Simulation summary

compound	space group	method	remark	energy of mixing from Sr2Cu2SSeF2 and Sr2Cu2OSeF2 in the P4mm structure [meV/atom]
Cu4Sr4SOSe2F4	I4mm, no. 107	AM05+U	doubtful: it includes the strain energy of another functional's geometry	2.744